{"compound": "Ba1 O6 Sr1 Zr2", "space_group": "Amm2", "system": "started as Cm", "method": "LDA", "remark": "doubtful: it includes the strain energy of another functional's geometry", "relative total energy (Amm2 phase taken as zero) [meV/atom]": 0.01}
{"compound": "ordered PbS0.5Se0.5", "space_group": "R-3m", "method": "LDA (VWN)", "remark": "doubtful: it includes the strain energy of another functional's geometry", "relative total energy (Amm2 phase taken as zero) [meV/atom]": -45.74}
{"compound": "Ba1 Ca1 O6 Zr2", "space_group": "Imm2", "method": "GGA-PBE", "remark": "doubtful: it includes the strain energy of another functional's geometry", "relative total energy (Amm2 phase taken as zero) [meV/atom]": -29.29}
{"compound": "ordered GeS0.5Se0.5", "space_group": "P4/mmm", "method": "LDA", "remark": "doubtful: it includes the strain energy of another functional's geometry", "relative total energy (Amm2 phase taken as zero) [meV/atom]": -15.33}
{"compound": "strontium zirconate", "space_group": "R3m", "method": "rigid-ion Morse (force field)", "relative total energy (Amm2 phase taken as zero) [meV/atom]": 0.00}
{"compound": "Pb2ZrTiO6", "space_group": "R3m", "method": "LDA+U", "remark": "doubtful: it includes the strain energy of another functional's geometry", "relative total energy (Amm2 phase taken as zero) [meV/atom]": -19.63}
{"compound": "K1 O6 Sn2 Y1", "space_group": "Fm-3m", "method": "r²SCAN", "relative total energy (Amm2 phase taken as zero) [meV/atom]": 162.7}
{"compound": "Al1 K1 O6 Zr2", "space_group": "Amm2", "system": "started as Cm", "method": "r²SCAN", "relative total energy (Amm2 phase taken as zero) [meV/atom]": 0.00}
{"compound": "tetragonal barium titanate", "space_group": "P4mm", "method": "rSCAN", "remark": "doubtful: it includes the strain energy of another functional's geometry", "relative total energy (Amm2 phase taken as zero) [meV/atom]": 1.11}
{"compound": "cubic PbZrO3", "space_group": "Pm-3m", "method": "r²SCAN", "remark": "doubtful: it includes the strain energy of another functional's geometry", "relative total energy (Amm2 phase taken as zero) [meV/atom]": 47.46}
{"compound": "Ba2BiTaO6", "space_group": "Amm2", "system": "started as Cm", "method": "MACE-MPA-0+D3(BJ) (machine-learned potential)", "relative total energy (Amm2 phase taken as zero) [meV/atom]": 0.00}
{"compound": "TaW", "space_group": "Pm-3m", "method": "EAM (force field)", "relative total energy (Amm2 phase taken as zero) [meV/atom]": 17.68}
{"compound": "Ba2 O6 Sn1 Ti1", "space_group": "Fm-3m", "method": "rigid-ion Morse (force field)", "remark": "doubtful", "relative total energy (Amm2 phase taken as zero) [meV/atom]": -6.86}
{"compound": "Hf1 O6 Sr2 Ti1", "space_group": "Fm-3m", "method": "SevenNet-0 (machine-learned potential)", "relative total energy (Amm2 phase taken as zero) [meV/atom]": -4.48}
{"compound": "O6 Sn1 Sr2 Zr1", "space_group": "P4mm", "method": "SevenNet-l3i5+D3(BJ) (machine-learned potential)", "relative total energy (Amm2 phase taken as zero) [meV/atom]": 0.01}
{"compound": "strontium titanate", "space_group": "P4mm", "method": "GGA-PBEsol", "relative total energy (Amm2 phase taken as zero) [meV/atom]": 0.09}
{"compound": "NaLaZr2O6", "space_group": "Fm-3m", "method": "r²SCAN", "relative total energy (Amm2 phase taken as zero) [meV/atom]": 98.58}